Q: What does WC give for Cu2LuMg (space group P4/mmm, tetragonal)?
A: The enthalpy of formation is -0.2 eV/atom.